Computed values

[hybrid DFT (HSE06)] α-quartz SiO2 (space group P3221), vanadium (V, which isn't a vacancy) on Si's site, charge -1, spin 1, about C2 symmetry, nucleus: V with 4 O at 1.86 Å, part of the defect and with the most spin (remark: transition-metal guests' couplings missed their lab check; the orbital term is left out, and may be large): principal ⁵¹V hyperfine value (smallest in size) = -124 MHz, principal ⁵¹V hyperfine value (middle in size) = -126 MHz, principal ⁵¹V hyperfine value (largest in size) = -128 MHz, core-polarization part of the isotropic ⁵¹V hyperfine coupling = -228 MHz
[hybrid DFT (HSE06)] diamond cubic Si (space group Fd-3m, No. 227), vanadium interstitial, charge 0, spin 5/2, about Td symmetry, nucleus: V with 10 Si at 2.49 to 2.73 Å, part of the defect and with the most spin (remark: transition-metal guests' couplings missed their lab check; the ground state is unsure; the orbital term is left out, and may be large): principal ⁵¹V hyperfine value (smallest in size) = -46.5 MHz, principal ⁵¹V hyperfine value (middle in size) = -46.5 MHz, principal ⁵¹V hyperfine value (largest in size) = -46.5 MHz, core-polarization part of the isotropic ⁵¹V hyperfine coupling = -140 MHz